Calculated properties

- β-Si3N4(0001) with 6.0 NH2 and 6.0 NH per nm², band of the symmetric N-C stretch of CH3 bonded to N (3 modes per cell) at the reacting site after the step N-H* + Hf(NMe2)4 → N-Hf(NMe2)3* + HNMe2, 1.5 nm² cell: r²SCAN+rVV10 (remark: the product may have lower forms) average length of the bonds undergoing the stretching vibration 1.449 Å, interatomic force constant along the bond axis, from the Cartesian Hessian 19.8 eV/Å², relative contribution of the named vibration to the band 68 %
- amorphous indium zinc oxide with an atomic In:Zn ratio of 2:1, O atom (bonded to 2 In and 1 Zn; 3.84 Å from the defect) at interstitial H (charge +1; as a hydroxyl; nearest metals In at 2.6 Å, In at 2.7 Å, In at 3.0 Å, In at 3.1 Å and In at 3.1 Å): DFT (r2SCAN) (remark: such values missed their lab check; a learned potential made the glass; includes a lasting rearrangement of the glass) ¹⁷O C_Q -2.52 MHz, electric-field-gradient (EFG) asymmetry η 0.58
- the gas-phase dissociative ionization e⁻ + MgH(NEt2) → MgH⁺ + NEt2 + 2 e⁻: ωB97M-V//ωB97X-D3(BJ) (remark: not checked against measurements) thermochemical threshold Eth(0 K) 9.94 eV
- interstitial H close to the interface of Al2O3 on the As-terminated (001) surface of GaAs, 1.0 Å into the GaAs from interface 2, the lower As-terminated (001) face of GaAs against Al2O3, bonded to 1 As at charge +1, bonded to 1 As at charge -1, Fermi level at the VBM of GaAs, against H2 molecules: HISS (remark: one site in one model; not checked against measurements) formation energy, charge state +1 -1.18 eV, formation energy, charge state 0 0.41 eV, formation energy, charge state -1 1.16 eV
- fluorinated anatase TiO2(101), with 10.3 F per nm², reaction Ti* + 4 F* + 2 NH3(g) → Ti vacancy + TiF4(NH3)2(g) at a top Ti atom (originally bonded to 4 O and 2 F), 1.16 nm² cell: ωB97M-V//r²SCAN+rVV10 (remark: not checked against measurements) ΔE_overall per atom removed 2.06 eV
- oxygen interstitial near the heterointerface of an amorphous HfO2 film on amorphous InGaZn4O7, 0.1 Å deep into amorphous InGaZn4O7 (interface 2), Q = +2 bonded to 2 O, Q = -2 bonded to 1 Ga + 1 Hf + 1 Zn: TASK (remark: one site in one model; shallow levels aren't counted) stable charge state q at EF = EV (amorphous InGaZn4O7) 1 e, q(EF = E_CBM), a-InGaZn4O7 -2 e
- titanium nitride (Fm-3m), cleavage along a (100) plane doped with B at N sites, B coverage 2.79 nm⁻², i.e. 1 per 4 surface primitive cells, neutral supercell, 2.12 Å interplanar spacing at the cut, both fracture faces terminated by Ti and N: RPBE on rescaled r²SCAN geometries (remark: not checked against measurements) change in relaxed cleavage energy per boron atom (energy of segregation from the crystal to the cleaved surface, negative means embrittlement) 0.12 eV, relative change in relaxed work of separation with respect to the pure crystal 2.5 %, ideal work of separation to form two relaxed surfaces 2.10 J/m²
- (001)-oriented polar orthorhombic ZrO2 (space group Pca2_1) between short-circuited titanium-terminated TiN(111) electrodes, 8 cation planes thick, rock-salt TiN strained to fit the film, abrupt single-domain model, polarization counted from cubic fluorite, with 1/2 O removed and 1/2 N added for each outermost cation at its top interface, polarized toward the top interface: HSE06 band edges on the r²SCAN+rVV10 line-up (remark: this method missed its lab check; a band edge is near the Fermi level in r2SCAN+rVV10, so carriers may spill into the film; electrons in the film probably pin an interface's barrier) conduction-band offset from the electrode Fermi level (P away from the interface) 1.26 eV, n-type SBH (polarization into the interface) 0.60 eV, hole barrier height for polarization directed away from the interface 4.31 eV, Φp (P pointing toward the interface) 4.97 eV
- cleavage of the In–P bond by HF in water for the In(OH)2(H2O)-PH2 cluster model of InP, without additional explicit water molecules, etchant 1 mol L⁻¹, route in which the metal binds the incoming group first: LC-ωPBE-D3(BJ)/SMD//B3LYP-D4 (remark: this method missed its lab check; the metal has fewer neighbors than in many solids, so may react far more easily than its film; the metal may hold too few waters; ωB97M-V's barriers on metals are below measured ones) log10(k_Eyring/s⁻¹) per bond at 25 °C with 1 mol/L etchant -3.2
- a-In-Sn-Zn-O (In:Sn:Zn = 1:1:1) containing an H_i defect, 150-atom supercell, sample 5: HSE06 (relaxed in HSE06) + transition-state theory with r²SCAN prefactors (remark: a learned potential made the glass; the activation energy is too high, to judge by measurements on In-Ga-Zn oxides) defect diffusivity at 100 °C in charge state +1, as log10(D in cm²/s) -19.1, defect diffusivity at 200 °C in charge state +1, as log10(D in cm²/s) -15.1, defect diffusivity at 300 °C in charge state +1, as log10(D in cm²/s) -12.6, defect diffusivity at 400 °C in charge state +1, as log10(D in cm²/s) -10.8
- free-standing 2H-MoS2 monolayer with Te replacing one S atom and a neighbouring S atom missing from the same plane: r²SCAN+rVV10 with spin–orbit coupling (remark: such values missed their lab check) ε(0/-1) − Ev 1.50 eV, Ec − ε(0/-1) 0.23 eV, ε(0/-1) − E_vac -4.62 eV
- yttrium aluminum garnet (YAG), Pd_Al center, Wyckoff 16a site, 6-fold coordinated by O, mean neighbour distance 1.92 Å: DD-RSH-CAM zero-phonon line for electron capture in charge state 0 4.08 eV, relaxation energy E_rel (electron capture, initial charge 0) 1.59 eV, avg. phonon energy (e⁻ capture at q = 0) 80 meV, S (Huang–Rhys, lower bound) for e⁻ capture at q = 0 19.9, configuration-coordinate crossing-point barrier for electron capture by the 0 charge state 0.98 eV, PL band maximum ħω_max for radiative capture of a CBM electron in charge state 0 2.50 eV